* 3C-SiC (F-43m), Ga on C's site, charge +2, 3 unpaired electrons, no free-carrier scattering, 1e20 defects/cm³: r²SCAN + T-matrix and Boltzmann transport (remark: this method missed its lab check on dopants that give free carriers; leaves out scattering by the defect's spin or reorientation) average defect scattering rate of 2 THz phonons from mass contrast alone 0.32 ns⁻¹, average defect scattering rate of 3 THz phonons from mass contrast alone 2.1 ns⁻¹, average defect scattering rate of 4 THz phonons from mass contrast alone 9.7 ns⁻¹, average defect scattering rate of 6 THz phonons from mass contrast alone 160 ns⁻¹, average defect scattering rate of 8 THz phonons from mass contrast alone 120 ns⁻¹, average defect scattering rate of 12 THz phonons from mass contrast alone 57 ns⁻¹
* alpha-gallium oxide, germanium-for-gallium substitution, charge +1, no free-carrier scattering, 1e20 defects/cm³: HSE06 (partly with r²SCAN force constants) + T-matrix and Boltzmann transport (remark: the same calculation in r2SCAN missed its lab check on dopants that give free carriers) average defect scattering rate of 1.5 THz phonons from mass contrast alone 0.00046 ns⁻¹, average defect scattering rate of 2 THz phonons from mass contrast alone 0.0017 ns⁻¹, average defect scattering rate of 3 THz phonons from mass contrast alone 0.013 ns⁻¹, average defect scattering rate of 4 THz phonons from mass contrast alone 0.098 ns⁻¹, average defect scattering rate of 6 THz phonons from mass contrast alone 0.16 ns⁻¹, average defect scattering rate of 8 THz phonons from mass contrast alone 0.21 ns⁻¹